First-principles data

compound & symmetry & functional & enthalpy of mixing ΔH$_{mix}$ from the C2/m end members As$_2$Sb$_2$S$_3$Te$_3$ and As$_2$Sb$_2$Se$_3$Te$_3$ [meV per atom] \\
\hline
As4Sb4Se5STe6 & P-1 & PBE+D3(BJ) & 2.240 \\